Relaxed structures from a DFT study of the ligand transfer F* + TiCl4 → Cl* + TiFCl3, which hands Cl to a top La atom (originally bonded to 9 F; already with 1 Cl in place of as many F) on LaF3(0001)

They can include metastable forms and reference structures, such as a clean host or a free molecule. Learned potentials proposed many of the starting structures, and made any amorphous part.

A slab (Cl5F80La27Ti), relaxed in r2SCAN+rVV10 with the first 24 atoms held:
113
Lattice="12.3864 0 0 6.1932 10.727 0 0 0 27.5" pbc="T T F"
F 9.851 0.834 6.003
F 6.738 0.966 6.004
F 1.99 1.778 6.003
F 3.66 4.408 6.004
F 12.938 4.535 6
F 8.18 5.353 6.004
F 9.845 7.982 6
F 6.738 8.114 6.003
F 14.376 8.937 6
F 10.323 3.577 6.57
F 16.513 7.152 6.57
F 10.322 10.725 6.57
F 0 0 7.025
F 6.193 3.575 7.03
F 12.386 7.151 7.018
La 8.314 2.275 7.205
La 4.007 2.389 7.205
La 12.455 2.486 7.204
La 14.505 5.848 7.205
La 10.198 5.968 7.205
La 6.259 6.062 7.205
La 8.312 9.424 7.204
La 16.392 9.543 7.204
La 12.455 9.638 7.205
F 2.06 3.567 8.012
F 8.251 7.161 8.011
F 14.46 10.725 8.004
F 2.282 0.894 8.402
F 5.846 1.174 8.42
F 10.464 1.53 8.412
F 8.448 4.473 8.403
F 12.023 4.726 8.421
F 4.285 5.076 8.392
F 14.66 8.056 8.409
F 5.834 8.31 8.409
F 10.472 8.666 8.436
F 8.142 2.127 9.615
F 12.644 2.328 9.611
F 3.969 2.605 9.618
F 14.335 5.688 9.582
F 6.463 5.978 9.604
F 10.127 6.192 9.6
F 8.088 9.334 9.636
F 12.702 9.591 9.605
F 16.41 9.794 9.616
F 10.31 3.605 10.425
F 16.499 7.14 10.363
F 10.357 10.705 10.384
F 12.391 7.163 10.686
La 2.125 1.182 10.826
La 10.297 1.24 10.846
F 6.175 3.567 10.771
La 12.395 4.738 10.844
La 4.079 4.785 10.798
La 8.272 4.797 10.82
La 6.163 8.292 10.832
La 14.482 8.373 10.82
La 6.215 1.142 10.858
La 10.29 8.346 10.876
F 6.196 10.716 11.012
F 2.047 3.545 11.22
F 8.239 7.187 11.265
F 14.481 10.723 11.301
F 14.521 6.212 12.024
F 4.273 2.037 12.11
F 12.067 2.466 12.073
F 8.352 2.619 12.082
F 10.523 5.839 12.059
F 5.9 5.95 12.07
F 16.595 9.2 12.067
F 12.128 9.489 12.077
F 8.554 9.799 12.125
F 3.673 4.42 13.128
F 8.19 5.287 13.152
F 10.204 0.892 13.278
F 6.627 0.979 13.304
F 1.867 1.476 13.258
F 12.692 4.76 13.278
F 6.516 8.418 13.268
F 14.302 8.552 13.285
F 10.22 8.142 13.406
F 10.222 3.602 13.676
F 4.181 7.031 13.684
F 4.231 0.038 13.991
F 6.172 3.569 14.07
La 14.568 5.949 14.432
La 8.313 2.327 14.5
La 3.983 2.438 14.487
La 12.23 2.478 14.471
La 10.242 5.856 14.471
La 6.248 5.987 14.489
La 16.539 9.323 14.458
La 12.433 9.561 14.49
La 8.332 9.65 14.517
F 12.387 7.125 14.699
F 12.357 -0.001 14.784
F 8.292 7.249 15.047
F 14.554 10.604 15.046
F 14.33 3.614 15.107
F 8.332 4.514 15.53
F 4.289 4.974 15.512
F 2.478 0.983 15.674
F 10.318 1.859 15.709
F 11.726 4.474 15.675
F 15.035 7.88 15.674
F 5.661 7.988 15.686
F 10.393 8.898 15.905
Cl 5.991 1.396 16.284
Cl 12.615 8.908 17.566
Cl 10.168 6.319 17.663
Cl 8.266 9.335 17.666
Ti 10.381 8.501 17.845
Cl 10.469 8.821 20.008

A slab (Cl5F80La27Ti), relaxed in r2SCAN+rVV10 with the first 24 atoms held:
113
Lattice="12.3864 0 0 6.1932 10.727 0 0 0 27.5" pbc="T T F"
F 9.851 0.834 6.003
F 6.738 0.966 6.004
F 1.99 1.778 6.003
F 3.66 4.408 6.004
F 12.938 4.535 6
F 8.18 5.353 6.004
F 9.845 7.982 6
F 6.738 8.114 6.003
F 14.376 8.937 6
F 10.323 3.577 6.57
F 16.513 7.152 6.57
F 10.322 10.725 6.57
F 0 0 7.025
F 6.193 3.575 7.03
F 12.386 7.151 7.018
La 8.314 2.275 7.205
La 4.007 2.389 7.205
La 12.455 2.486 7.204
La 14.505 5.848 7.205
La 10.198 5.968 7.205
La 6.259 6.062 7.205
La 8.312 9.424 7.204
La 16.392 9.543 7.204
La 12.455 9.638 7.205
F 14.448 3.576 8.012
F 8.258 7.157 8.011
F 14.452 10.723 8.007
F 2.256 0.895 8.395
F 5.848 1.17 8.423
F 10.474 1.509 8.4
F 8.458 4.473 8.412
F 12.022 4.726 8.421
F 4.279 5.081 8.395
F 14.658 8.056 8.403
F 5.849 8.329 8.397
F 10.471 8.667 8.431
F 8.174 2.11 9.613
F 12.633 2.373 9.614
F 3.938 2.591 9.608
F 14.308 5.734 9.597
F 6.469 6.009 9.594
F 10.179 6.19 9.615
F 8.133 9.317 9.647
F 12.671 9.546 9.618
F 16.379 9.762 9.613
F 4.151 0.003 10.4
F 4.134 7.135 10.371
F 10.296 3.582 10.457
F 6.175 3.57 10.611
La 2.105 1.203 10.818
La 10.293 1.211 10.826
La 4.082 4.771 10.793
La 8.261 4.793 10.828
F 12.39 7.168 10.833
La 6.185 8.289 10.813
La 14.497 8.356 10.816
F 6.198 10.709 10.843
La 6.221 1.155 10.851
La 12.371 4.732 10.854
La 10.284 8.368 10.878
F 14.43 3.586 11.184
F 8.27 7.164 11.22
F 14.447 10.698 11.252
F 4.364 2.12 12.104
F 12.06 2.382 12.098
F 8.226 2.658 12.092
F 5.913 5.849 12.057
F 10.51 5.763 12.096
F 14.596 6.237 12.055
F 16.661 9.223 12.085
F 12.054 9.546 12.112
F 8.517 9.871 12.174
F 9.867 0.842 13.16
F 2.012 1.793 13.155
F 3.731 4.472 13.169
F 8.206 5.254 13.198
F 6.735 8.141 13.158
F 6.548 0.993 13.349
F 12.737 4.737 13.305
F 14.288 8.596 13.302
F 10.172 8.117 13.417
F 10.266 3.487 13.742
F 4.257 7.153 13.741
F 18.561 10.714 14.037
F 6.179 3.594 14.145
F 4.086 0.049 14.153
La 14.628 6.023 14.446
La 8.312 2.288 14.496
La 12.401 2.438 14.502
La 3.987 2.46 14.467
La 10.282 5.772 14.502
La 6.263 6.029 14.453
La 16.473 9.502 14.477
La 12.34 9.557 14.492
La 8.207 9.51 14.569
F 12.406 7.112 14.713
F 14.42 10.607 15.129
F 14.434 3.711 15.19
F 8.323 7.129 15.164
F 1.957 1.031 15.528
F 10.493 1.387 15.548
F 5.953 8.423 15.541
F 8.476 4.388 15.581
F 4.344 5.145 15.555
F 11.735 4.377 15.727
F 15.115 7.929 15.713
F 10.402 8.778 15.925
Cl 5.889 1.403 16.332
Cl 12.657 8.915 17.569
Cl 10.192 6.287 17.698
Cl 8.416 9.488 17.735
Ti 10.45 8.467 17.881
Cl 10.559 8.714 20.056

A slab (Cl5F80La27Ti), relaxed in r2SCAN+rVV10 with the first 24 atoms held:
113
Lattice="12.3864 0 0 6.1932 10.727 0 0 0 27.5" pbc="T T F"
F 9.851 0.834 6.003
F 6.738 0.966 6.004
F 1.99 1.778 6.003
F 3.66 4.408 6.004
F 12.938 4.535 6
F 8.18 5.353 6.004
F 9.845 7.982 6
F 6.738 8.114 6.003
F 14.376 8.937 6
F 10.323 3.577 6.57
F 16.513 7.152 6.57
F 10.322 10.725 6.57
F 0 0 7.025
F 6.193 3.575 7.03
F 12.386 7.151 7.018
La 8.314 2.275 7.205
La 4.007 2.389 7.205
La 12.455 2.486 7.204
La 14.505 5.848 7.205
La 10.198 5.968 7.205
La 6.259 6.062 7.205
La 8.312 9.424 7.204
La 16.392 9.543 7.204
La 12.455 9.638 7.205
F 2.063 3.571 8.013
F 8.254 7.157 8.014
F 14.456 10.724 8.01
F 2.278 0.896 8.428
F 5.844 1.165 8.418
F 10.467 1.522 8.41
F 8.461 4.474 8.405
F 12.025 4.723 8.418
F 4.279 5.083 8.391
F 14.658 8.059 8.404
F 5.839 8.31 8.411
F 10.468 8.67 8.412
F 8.132 2.131 9.612
F 12.655 2.339 9.613
F 3.982 2.618 9.62
F 14.312 5.708 9.582
F 6.466 5.961 9.602
F 10.162 6.199 9.594
F 8.1 9.312 9.636
F 12.678 9.556 9.611
F 16.404 9.789 9.617
F 16.506 7.144 10.345
F 4.139 0.005 10.372
F 10.321 3.581 10.407
La 10.299 1.227 10.843
F 6.185 3.574 10.818
La 12.39 4.73 10.843
La 4.086 4.789 10.796
La 8.292 4.787 10.823
F 12.383 7.164 10.806
La 6.172 8.284 10.834
La 10.275 8.368 10.833
La 14.489 8.361 10.819
La 2.116 1.202 10.877
La 6.199 1.15 10.859
F 6.202 10.708 10.987
F 2.055 3.56 11.245
F 8.246 7.173 11.25
F 14.468 10.713 11.301
F 10.474 5.748 12.045
F 14.57 6.182 12.013
F 4.259 2.076 12.12
F 12.121 2.439 12.072
F 8.373 2.606 12.077
F 5.886 5.97 12.065
F 16.612 9.197 12.076
F 12.056 9.559 12.075
F 8.539 9.816 12.134
F 3.74 4.444 13.148
F 8.158 5.258 13.165
F 10.241 0.881 13.251
F 6.574 1.036 13.287
F 12.669 4.783 13.285
F 10.174 8.086 13.293
F 6.579 8.351 13.277
F 14.254 8.501 13.251
F 1.914 1.499 13.392
F 10.239 3.568 13.667
F 4.177 7.076 13.684
F 4.154 0.133 13.999
F 6.176 3.581 14.188
La 10.251 5.839 14.45
La 14.564 5.982 14.417
La 8.316 2.307 14.493
La 4.033 2.504 14.529
La 12.219 2.469 14.489
La 6.227 6.022 14.476
La 16.543 9.358 14.468
La 8.41 9.53 14.544
La 12.345 9.555 14.455
F 12.387 7.109 14.714
F 6.228 10.707 14.758
F 14.54 10.574 14.952
F 14.331 3.623 15.071
F 8.303 7.185 15.106
F 8.44 4.471 15.545
F 4.276 5.052 15.515
F 10.28 1.75 15.673
F 11.673 4.485 15.699
F 15.001 7.916 15.675
F 5.661 8.006 15.688
F 10.463 8.905 15.704
F 2.477 0.971 15.933
Cl 6.072 1.22 16.265
Cl 7.953 9.58 17.592
Cl 12.517 2.06 17.691
Cl 3.553 2.835 17.747
Ti 2.099 1.111 17.885
Cl 2.333 0.881 20.051

A slab (Cl2F79La27), relaxed in r2SCAN+rVV10 with the first 24 atoms held:
108
Lattice="12.3864 0 0 6.1932 10.727 0 0 0 27.5" pbc="T T F"
F 9.851 0.834 6.003
F 6.738 0.966 6.004
F 1.99 1.778 6.003
F 3.66 4.408 6.004
F 12.938 4.535 6
F 8.18 5.353 6.004
F 9.845 7.982 6
F 6.738 8.114 6.003
F 14.376 8.937 6
F 10.323 3.577 6.57
F 16.513 7.152 6.57
F 10.322 10.725 6.57
F 0 0 7.025
F 6.193 3.575 7.03
F 12.386 7.151 7.018
La 8.314 2.275 7.205
La 4.007 2.389 7.205
La 12.455 2.486 7.204
La 14.505 5.848 7.205
La 10.198 5.968 7.205
La 6.259 6.062 7.205
La 8.312 9.424 7.204
La 16.392 9.543 7.204
La 12.455 9.638 7.205
F 14.444 3.572 8.011
F 8.256 7.159 8.017
F 14.458 10.724 8.012
F 2.278 0.901 8.404
F 5.843 1.164 8.425
F 10.467 1.514 8.411
F 8.46 4.475 8.4
F 12.025 4.717 8.408
F 4.277 5.083 8.417
F 14.664 8.056 8.407
F 5.835 8.311 8.407
F 10.463 8.681 8.416
F 8.131 2.126 9.613
F 12.654 2.337 9.614
F 3.96 2.624 9.612
F 14.298 5.709 9.591
F 6.475 5.973 9.602
F 10.184 6.206 9.582
F 8.084 9.342 9.623
F 12.682 9.541 9.603
F 16.412 9.783 9.632
F 4.12 7.128 10.35
F 4.153 0.011 10.38
F 10.307 3.582 10.368
La 2.116 1.194 10.835
La 10.285 1.235 10.845
F 6.187 3.578 10.794
La 12.376 4.727 10.828
La 4.08 4.775 10.849
La 8.289 4.793 10.811
F 12.387 7.156 10.848
La 6.166 8.285 10.833
La 10.291 8.372 10.838
La 14.491 8.352 10.824
La 6.207 1.153 10.867
F 18.572 10.72 11.024
F 8.253 7.18 11.227
F 14.426 3.559 11.279
F 14.474 10.709 11.303
F 10.444 5.731 12.02
F 14.609 6.175 12.03
F 4.256 2.15 12.086
F 12.058 2.496 12.07
F 8.371 2.61 12.081
F 5.879 5.98 12.078
F 16.587 9.144 12.107
F 12.104 9.556 12.055
F 8.541 9.781 12.099
F 8.172 5.279 13.151
F 10.238 0.872 13.261
F 6.579 1.047 13.291
F 1.85 1.457 13.256
F 3.768 4.497 13.279
F 12.605 4.871 13.278
F 10.249 8.081 13.295
F 6.572 8.357 13.257
F 14.228 8.458 13.274
F 10.213 3.56 13.685
F 4.192 0.095 13.803
F 4.186 7.037 13.816
F 6.177 3.594 14.162
La 10.271 5.832 14.43
La 14.496 6.008 14.436
La 8.288 2.325 14.512
La 3.974 2.408 14.497
La 12.206 2.436 14.465
La 6.306 6.045 14.487
La 16.53 9.347 14.496
La 8.409 9.619 14.5
La 12.327 9.566 14.459
F 12.353 7.134 14.822
F 6.187 10.714 14.77
F 14.272 3.598 14.992
F 14.518 10.599 14.962
F 8.349 7.227 15.085
F 8.412 4.518 15.537
F 2.496 0.919 15.693
F 10.297 1.77 15.705
F 11.683 4.45 15.696
F 14.961 7.955 15.694
F 5.753 8.082 15.689
F 10.402 9.029 15.715
Cl 5.984 1.258 16.277
Cl 4.282 4.94 16.266
